First-principles data

rev-vdW-DF2 predicts that Hg2SSe in Amm2 has an E_form of 0.00 eV/atom.
PBEsol predicts that NbGeSiO6 in P2 has an E_form of -2.18 eV/atom.
PBEsol gives ZrSi2C2Sn in P3m1 an E_form of 0.29 eV/atom.
PBEsol predicts that AlSbO4 in P3121 (remark: doubtful: it includes the strain energy of another functional's geometry) has an E_form of -1.65 eV/atom.
PET-MAD-S 1.6 (machine-learned potential) predicts that Ge8S3Se5 in C2/m has an E_form of -0.15 eV/atom.
PBE+U gives Eu3Sm2Sn3 in P63/mcm an E_form of -0.63 eV/atom.
PBE gives Ge3Si in P63mc an E_form of 0.03 eV/atom.
PBE predicts that AsNbO4 in Cmmm (remark: doubtful: it includes the strain energy of another functional's geometry) has an E_form of -1.85 eV/atom.
SevenNet-0 (machine-learned potential) gives Co3IrSiGe in Pm an E_form of -0.31 eV/atom.
When LiCl (Fm-3m) is measured, the formation enthalpy is -408.6 kJ/mol (298 K). WC gives B2 LiCl an E_form of -1.62 eV/atom.
LDA gives Na2SnBr3I3 in Fmm2 (remark: doubtful: it relaxed to a cell whose proportions differ from the given one's by over 8%) an E_form of -1.11 eV/atom.
SCAN predicts that In3AlAs3P in R3m (remark: doubtful: it includes the strain energy of another functional's geometry) has an E_form of -0.39 eV/atom.
PBEsol gives RuCu3 in Cmmm an E_form of 0.19 eV/atom.
PBE predicts that Ga2AlNAs2 in Imm2 has an E_form of -0.28 eV/atom.
revPBE gives Cu3SbTe4 in Pm-3m (remark: doubtful: it includes the strain energy of another functional's geometry) an E_form of 0.24 eV/atom.
PET-OMAD-S (machine-learned potential) gives TiSnS4 in I-4 an E_form of -0.67 eV/atom.
MACE-MPA-0 (machine-learned potential) gives Ti3V2N5 in Immm an E_form of -1.50 eV/atom.
LDA predicts that KNaH4N2 in Pm has an E_form of -0.52 eV/atom.
PBE+D3(BJ) gives MoNbS2Se2 in P-6m2 an E_form of -0.89 eV/atom.
LDA predicts that ZnSnSSe in P3m1 has an E_form of -0.49 eV/atom.
LDA predicts that Zr2MoHfSi4 in Pm has an E_form of -0.77 eV/atom.
PBE+U gives Sr3CrO5 in I4/mcm an E_form of -2.81 eV/atom.
PET-MAD-S 1.6 (machine-learned potential) predicts that CdPbS2 in P4/mmm has an E_form of -0.30 eV/atom.
PBE+U gives Cu2MnFeO4 in C2/c an E_form of -1.30 eV/atom.